Calculated properties

Task: estimate the MS2 result for NbCd [Pmma].
Answer: calculated band gap 0.00 eV

Q: What does GW (G0W0 from PBE) give for cubic ZnS?
A: The calculated band gap is 3.34 eV.
Experimentally, it has a band gap of 3.8 eV (cubic, single crystal).